First-principles data

the reaction Ru(C2H5)Cp(CO)2* → RuCp(CO)2* + C2H5* on Ru(10-11) / RPBE//rev-vdW-DF2 (remark: this method puts whole depositions too far uphill) / ΔE_rxn (species adsorbed separately) -1.55 eV
elementary step CH3C(CH3)O* + O* → CH3C(CH2)O* + OH* on Mo(110) / rev-vdW-DF2 (remark: not checked against measurements) / ΔE_rxn (species adsorbed separately) 0.45 eV